Calculated properties

DFT-r2SCAN predicts that the (010) surface of Dy5AsS5 [C2/m] has a work function φ of 2.9 eV.